hexagonal Ti$_{10}$Si$_3$As$_3$ [No. 189] by r2SCAN → magnetic moment per atom 0.0 Bohr magnetons per atom
orthorhombic CdIn$_2$GeN$_4$ [No. 31] by HSE06 → calculated direct band gap 1.39 eV
orthorhombic TbRhSb [No. 62] by r2SCAN → heat of formation -1.1 eV/atom
CdInON [Pca21] by r2SCAN → r2SCAN electron-phonon coupling constant λ at a doping of 0.05 electrons per atom 0.113, r2SCAN logarithmically averaged phonon energy ħω_log with 0.05 added electrons per atom 27.2 meV, r2SCAN-based critical temperature for superconductivity in anisotropic theory under n-type doping of 0.05 electrons per atom 0.0 K, r2SCAN superconducting transition temperature at a doping of 0.05 electrons per atom 0.0 K
rhombohedral BaSr$_4$O$_5$ [No. 166] by r2SCAN → calculated density 5.25 g cm⁻³, formation energy ΔE$_{cp}$ relative to the most competing phases 14 meV/atom, atomization energy per atom 5.26 eV/atom
tetragonal Sc$_5$Pt$_2$Sb [No. 140] by r2SCAN → calculated band gap E$_g$ 0.0 eV
Lu3GaO6 [R-3] by Boltzmann equation in r2SCAN → wave-like tunneling fraction of the lattice thermal conductivity at 300 K from the Boltzmann transport equation with r2SCAN 4.35 %, max-to-min anisotropy ratio of the phonon thermal conductivity at 300 K from r²SCAN BTE calculations 1.18, r2SCAN phonon thermal conductivity κ$_{ph}$ in the direction of poorest heat conduction at 300 K 9.70 W m⁻¹ K⁻¹, mean relative spectral width of the phonon modes at 300 K from Boltzmann transport theory at the r²SCAN level 1.86 %, average lattice thermal conductivity at 300 K from the Boltzmann transport equation with r2SCAN 10.90 W m⁻¹ K⁻¹
RbNaCrO4 [P31c] by HSE06 → calculated band gap E$_g$ 4.6 eV